[harmonic transition-state theory on rev-vdW-DF2] the reaction SiHCl3* → SiHCl2* + Cl* on Ni/Si-terminated NiSi(111) precovered with 7.8 Ni per nm², 1.16 nm² cell (remark: this method missed its lab check on clean surfaces' barriers; an adsorbed state may be short-lived; it may split as it lands; only an estimate, as no saddle converged): log10 of the forward rate constant in s⁻¹ (200 °C) = 10.6, log10 of the forward rate constant in s⁻¹ (300 °C) = 10.9, log10 of the forward rate constant in s⁻¹ (400 °C) = 11.1
[rev-vdW-DF2] β-Si3N4(0001) with NH2 and NH coverages of 6.0 and 6.0 nm⁻², band of the N-C stretch of CH2 bonded to C and N (mixed with the N-C stretch of CH3 bonded to N; the higher in wavenumber of 2 such; 3 modes per cell) at the reacting site after the step N-H* + Hf(NEtMe)4 → N-Hf(NEtMe)3* + HNEtMe, lateral cell size 1.5 nm² (remark: such values missed their lab check in r2SCAN+rVV10; the product may have lower forms): harmonic wavenumber (intensity-weighted mean) = 1129 cm-1
[r²SCAN+rVV10] Ge(111) surface with each top-layer Ge bonded to one Cl, after 2.4 O/nm² are adsorbed, lateral cell area of 1.25 nm² (remark: a rebuilt layer, which a real surface needn't reach; this method missed its lab check on level shifts): shift of the vacuum level from the unmodified surface (against the potential deep in the slab) = -0.06 eV
[harmonic transition-state theory on optB88-vdW//rev-vdW-DF2] the reaction Ru(cymene)(tmm)* → Ru(cyclo[C(C(CH3)2)CHCHC(CH3)CHCH])(tmm)* + H* on Ru(0001) precovered with 5.0 O per nm², 1.59 nm² cell, cymene: p-cymene, tmm: trimethylenemethane (remark: the same calculation in rev-vdW-DF2 missed its lab check on clean surfaces' barriers; may be too fast, as any rise to the separated fragments isn't counted): log10 of the forward rate constant in s⁻¹ (200 °C) = 6.5, log10 of the forward rate constant in s⁻¹ (300 °C) = 7.7, log10 of the forward rate constant in s⁻¹ (400 °C) = 8.6
[r²SCAN-D4/SMD//B3LYP-D4 with no outer waters] displacement of H2O from [Rh(H2O)6]³⁺ by C2H3N3 to form [Rh(C2H3N3)(H2O)5]³⁺ in aqueous solution, ligand, in any protonation state: 1,2,4-triazole (remark: the same calculation in ωB97M-V/SMD missed its lab check; the method's mean absolute error on like measurements is 10.1 log units): log10 of the binding constant at 25 °C = 11.2
[r²SCAN ΔSCF on HSE06+D3(BJ) geometries] amorphous HfO2 on single-layer WSe2, W atom (bonded to 5 Se at 2.50 to 2.52 Å; 2.6 Å from the defect's centre; 3.1 Å into the monolayer WSe2 from the other interface) at a Se vacancy (charge -1; spin moment 1 μB; 1.6 Å into the monolayer WSe2 from the interface) in a stack (remark: atoms' shifts narrowly missed their lab check; one small model of the interface; the mean of any spin-split line): core-level W 4f binding-energy shift (relative to the mean line inside the monolayer WSe2 without the defect) = -0.73 eV
[DD-PBE0 on HSE06 geometries] 4H-SiC, Mg_Si–Al_Si pair, 4H polytype, charge -1, spin 1, on the hexagonal site of Si and the quasi-cubic site of Si, about Cs symmetry, nucleus: Si with 4 C at 1.82 to 1.90 Å, 1.82 Å from the atom with the most spin, mean of 2 alike (remark: the isotropic part lacks core polarization): isotropic ²⁹Si hyperfine coupling a = 13.1 MHz, axial ²⁹Si hyperfine coupling b (A∥ = a + 2b) = 0.25 MHz
[r²SCAN+rVV10] SiO2 on Si0.75Ge0.25(110) coherently strained to Si, Si dangling bond (backed by three Si, a centre of the Pb family) near the interface, 0.9 Å into the Si0.75Ge0.25 from interface 1, total charge 0, reaction: Si-H + H2O → Si-OH + H2 (remark: one path at one site in one model; not checked against measurements): energy of the initial state relative to the neutral passivated site alone and H2O in the gas = -0.43 eV, energy of the transition state relative to the neutral passivated site alone and H2O in the gas = 1.09 eV, energy of the final state relative to the neutral passivated site alone and H2O in the gas = -0.79 eV
[r²SCAN] non-crystalline InGaZnO4, In atom (bonded to 5 O; 3.20 Å from the defect) at an O vacancy holding one H (charge -1; as H on metal; the missing O was bonded to 3 In; nearest metals In at 1.7 Å, In at 1.8 Å, In at 2.2 Å, Zn at 3.1 Å and In at 3.2 Å) (remark: not checked against measurements; a learned potential made the glass; it may ionize in a larger cell; metals trap two of the electrons, and in HSE06 such forms are almost never as stable as charge +1; without the cell's charged background, about 0.2 eV higher per unit of positive charge; with the core hole its sign may differ): initial-state In 1s binding-energy shift (relative to its element's mean in the defect-free film) = -0.23 eV, initial-state In 1s binding-energy shift (relative to the same atom without the defect) = -0.06 eV
[TASK] substitutional Si on the C site near the SiO2/4H-SiC(1-100) interface, a-SiO2 side, 0.2 Å from interface 2, local coordination 1 O + 3 Si (remark: one site in one model; one charge is only metastable; its depth differs with its charge; the same calculation in HSE06 missed its lab check): transition level above valence band of 4H-SiC (+2/+1) = -0.43 eV
[DD-PBE0 on HSE06 geometries] zircon-type HfSiO4, Y_Hf–P_Si pair, charge +1, spin 1/2, about Cs symmetry, nucleus: O with 1 Si at 1.69 Å, 1 Hf at 2.25 Å and 1 Y at 2.48 Å, with the most spin: isotropic ¹⁷O hyperfine coupling a = -46.9 MHz, axial ¹⁷O hyperfine coupling b (A∥ = a + 2b) = -114 MHz, quadrupole coupling eQVzz/h of ¹⁷O = -12.7 MHz, net spin on the atom (in its Voronoi cell) = 0.749 electrons
[harmonic transition-state theory on rev-vdW-DF2] splitting of surface-bound O3 into surface-bound O2 and O on the iridium (111) surface already carrying 1.2 ethylcyclopentadienyl ligands per square nanometer, simulation cell of 1.61 nm² in the surface plane (remark: this method missed its lab check on clean surfaces' barriers; an adsorbed state may be short-lived; it may split as it lands; no saddle, as the path falls straight to the products): log10 of the forward rate constant in s⁻¹ (200 °C) = 11.9, log10 of the forward rate constant in s⁻¹ (300 °C) = 12.0, log10 of the forward rate constant in s⁻¹ (400 °C) = 12.1
[r²SCAN-D4//ωB97X-D3(BJ)] gas-phase abstraction Pt(CH3)3Cp + O → Pt(CH2)(CH3)2Cp + OH (remark: the same calculation in ωB97M-V missed its lab check on activation energies; the saddle lies below the separated products): activation enthalpy at 298 K (from separated reactants, triplet path) = -44.6 kJ/mol
[PBE0-D3(BJ)//ωB97X-D3(BJ)] encounter complex in the gas-phase silyl-transfer reaction between ScBr3 and Si2Cl6 yielding Sc(SiCl3)Br2 and SiBrCl3, singlet state (remark: not checked against measurements): enthalpy at 298 K relative to the separated reactants = -58.2 kJ/mol
[r²SCAN-D4/SMD//B3LYP-D4] aqueous cleavage of the Si-H bond of SiH2(CH3)-H (a cluster model of hydrogen-rich SiC or SiCO) by F⁻, plus 3 explicit H2O, etchant conc. 1 M, proceeding associatively on a path other than the lowest found (remark: this method missed its lab check; rough, as a constrained structure stands in for a saddle): Gibbs energy barrier at 25 °C (largest rise from the reactants or any minimum reached first) = 97.3 kJ/mol
[r²SCAN] F interstitial defect in amorphous In2O3, charge state -1, F⁻ ion bound to In (2.30 Å), In (2.33 Å) and In (2.35 Å) (remark: a learned potential made the glass): highest harmonic wavenumber of the defect's atoms, with the host held = 305 cm-1, Bader charge of that F = -0.82 e